Calculated properties

* tetragonal Ca2CrO3Cl in P4/nmm, tetragonal: PET-OMat-S+D3(BJ) (machine-learned potential) elastic stiffness c44 36.19 GPa, VRH Poisson's ratio 0.260
* FeMnPtAu5 in Pmm2: r²SCAN+rVV10 electronic density of states near the Fermi level (within about 0.2 eV) 0.425 states/eV per atom, spin polarization around the Fermi energy -33.11 %, maximum atom-resolved spin moment 4.184 μ_B
* Fe2B in I4/mcm, +2.4% biaxial strain in the (001) plane: GGA-PBEsol net magnetization 1.2 μB/atom; vs measured: unstrained Fe2B (Al2Cu type, I4/mcm): saturation moment per atom = 1.28 μB (bulk magnetic measurements)
* tetragonal intermetallic LuLiSn2 in P4/nmm, tetragonal: WC ΔEf -0.5 eV/atom
* SrPdAs in P-6m2: AM05 (remark: doubtful: the average over energy may be far from the value at the Fermi level itself, and can even change the other way) electronic density of states near the Fermi level (within about 0.2 eV) 0.527 states/eV per atom
* rhombohedral intermetallic Sc4RhAu2Ga in R-3m, rhombohedral: r²SCAN ΔEf -0.9 eV/atom
* TiSe2 in Pnma: PBEsol+DMFT highest long-lived on-site d-electron moment in the paramagnetic (PM) phase 0.032 μ_B, max. instantaneous d moment 1.473 μ_B, quasiparticle mass enhancement 1.100
* tetragonal CeRuSbO in P4/nmm, tetragonal, on the lattice of CeRuAsO: r²SCAN transverse wave speed cT in a polycrystalline solid 2.530 km/s, Debye temperature (elastic) 326.2 K
* orthorhombic C8O4Te2 in Pnnm, orthorhombic, +1% biaxial strain in the (001) plane: rVV10 (remark: without LO-TO splitting) highest optical phonon frequency at Γ 1735 cm^-1
* rhombohedral lanthanum cobalt chromium oxide (La2CoCrO6) in R-3, rhombohedral: PBE+U ΔEf -2.9 eV/atom
* monoclinic vanadium molybdenum platinum selenide (VMo2PtSe8) in P2/m, monoclinic: rev-vdW-DF2 electronic density of states near the Fermi level (within about 0.4 eV) 0.592 states/eV per atom, spin polarization around the Fermi energy 25.67 %, maximum atom-resolved spin moment 1.299 μ_B
* cubic potassium metatantalate in Pm-3m, cubic, started as Pm-3m: WC VRH Poisson's ratio 0.238, aggregate compressional wave velocity VP 7.304 km/s, transverse wave speed cT in a polycrystalline solid 4.281 km/s, Debye temperature (elastic) 605.4 K; vs measured: Poisson's ratio = 0.27, Debye temperature = 594 K (cubic perovskite, from elastic constants)